With hybrid DFT (HSE06), we obtain for W at the Ca position (W_Ca) in fluorite CaF2 (with the pure elements as reservoirs) (remark: a hybrid suits this metal reservoir poorly; not checked against measurements) a formation energy (charge 0, Fermi level at VBM) of 10.63 eV.